[BEEF-vdW] Sr2Ga3Al (P-6m2), Si substituting for Ga (site 2 of 3), 1 in 12 (remark: doubtful: it includes the strain energy of another functional's geometry): substitution energy = -0.1 eV
[r2SCAN+D3(BJ)+SOC] 2H-niobium disulfide (#194), Se on the Nb site, 1 in 8 (remark: doubtful: it includes the strain energy of another functional's geometry): substitution energy = 5.0 eV
[PBEsol] Ga₆AlAsSb₆ (#44), Ge on the Sb site (site 3 of 3), 1 in 12 (remark: doubtful): substitution energy = 0.5 eV
[PBEsol] Bi4Si3O12 (I-43d), Mg substituting for Bi, 1 in 8: substitution energy = -0.7 eV